First-principles data

r2SCAN gives tetragonal Pt9Cu2Au [P4/mmm, tetragonal] an electronic DOS at the Fermi energy of 0.77 per eV per atom. r2SCAN gives orthorhombic Ti5Si4 [Pnma, orthorhombic] an electronic DOS at the Fermi energy of 0.52 per eV per atom. r2SCAN gives monoclinic Sr6ZnGa3 [P21/m, monoclinic] an electronic DOS at the Fermi energy of 0.89 per eV per atom. r2SCAN gives cubic PrTl [Pm-3m, cubic] an electronic DOS at the Fermi energy of 0.61 per eV per atom. r2SCAN+rVV10 gives monoclinic SrZr4Te8 [C2/m, monoclinic] an electronic DOS at the Fermi energy of 0.42 per eV per atom. r2SCAN gives orthorhombic BaIr2Ga2 [Fddd, orthorhombic] an electronic DOS at the Fermi energy of 0.052 per eV per atom. r2SCAN predicts that CaV3Sb4 [Fmmm] has an electronic DOS at the Fermi energy of 0.44 per eV per atom. r2SCAN predicts that tetragonal Mg4Ag [I4/mmm, tetragonal] has an electronic DOS at the Fermi energy of 0.31 per eV per atom. r2SCAN gives orthorhombic Y2Pt2Ga [Immm, orthorhombic] an electronic DOS at the Fermi energy of 0.50 per eV per atom. r2SCAN gives tetragonal CaPtCuGa2 [I-4m2, tetragonal] an electronic DOS at the Fermi energy of 0.46 per eV per atom. r2SCAN predicts that tetragonal LaY2Pt2 [P4/mbm, tetragonal] has an electronic DOS at the Fermi energy of 0.93 per eV per atom. r2SCAN gives tetragonal Hf4MoIr3 [I4/mmm, tetragonal] an electronic DOS at the Fermi energy of 0.34 per eV per atom. r2SCAN gives tetragonal Dy2Re3Si5 [P4/mnc, tetragonal] an electronic DOS at the Fermi energy of 0.36 per eV per atom. r2SCAN gives tetragonal CoPd9Pt2 [P4/mmm, tetragonal] an electronic DOS at the Fermi energy of 1.06 per eV per atom. r2SCAN gives CaLaGa2 [Fm-3m] an electronic DOS at the Fermi energy of 0.65 per eV per atom. r2SCAN predicts that tetragonal EuInN [P4/nmm, tetragonal] has an electronic DOS at the Fermi energy of 0.78 per eV per atom. r2SCAN gives trigonal Ag2GaAl2 [P-3m1, trigonal] an electronic DOS at the Fermi energy of 0.33 per eV per atom. r2SCAN predicts that monoclinic HfAgZn11 [C2/m, monoclinic] has an electronic DOS at the Fermi energy of 0.20 per eV per atom. r2SCAN predicts that Y4Ir3Ga [Pmm2] has an electronic DOS at the Fermi energy of 0.59 per eV per atom. r2SCAN predicts that triclinic Cu3Au7Al2 [P-1, triclinic] has an electronic DOS at the Fermi energy of 0.26 per eV per atom. r2SCAN predicts that BaAg4Ge [Cmcm] has an electronic DOS at the Fermi energy of 0.28 per eV per atom. r2SCAN predicts that Ti6PtSb [Pm-3] has an electronic DOS at the Fermi energy of 0.74 per eV per atom. r2SCAN gives tetragonal BaRhAgSn2 [I-4m2, tetragonal] an electronic DOS at the Fermi energy of 0.72 per eV per atom. r2SCAN+rVV10 gives orthorhombic PdTe2 [Cmce, orthorhombic] an electronic DOS at the Fermi energy of 0.45 per eV per atom.